With ωB97M-V//ωB97X-D3(BJ), we obtain for gaseous Ta(SH)3 (name: tris(sulfanyl)tantalum) a Ta 5d AO contribution to the excess-electron MO (rearranged anion) of 80 %, a S 3p AO contribution to the excess-electron MO (rearranged anion) of 8 %, a H 1s AO contribution to the excess-electron MO (rearranged anion) of 4 %, a contribution from outside the free atoms' occupied shells to the added electron's orbital in the rearranged anion of 4 % and a root-mean-square radius of the orbital occupied by the excess electron in the rearranged anion of 1.6 Å.